Simulation summary

formula, space group, method, remark, "energy of mixing ΔE_mix (reference states: BeAg₂GeO₄ and BeAu₂GeO₄, both in space group I-4) [meV per atom]"
BeAgAuGeO₄, I-4, PBEsol+D3, doubtful: it includes the strain energy of another functional's geometry, -10.27